* HCOOH adsorbed on Ru(10-15) precovered with 8.9 CO per nm², 1.35 nm² cell: rev-vdW-DF2 (remark: this method missed its lab check on clean surfaces; the layer rearranges into a higher form than its reference, and a lower one may exist; an adsorbed state may be short-lived; the search may have missed a lower arrangement of the layer) E_ads − E_ads(clean surface), positive if weaker 0.38 eV
* NH2NH on Mo(110) in the presence of preadsorbed EtCp (2.3 ligands/nm²), periodic surface cell of 1.75 square nanometres: RPBE//rev-vdW-DF2 (remark: the same calculation in rev-vdW-DF2 missed its lab check on clean surfaces; the clean surface's cell may differ in width) E_ads − E_ads(clean surface), positive if weaker 1.23 eV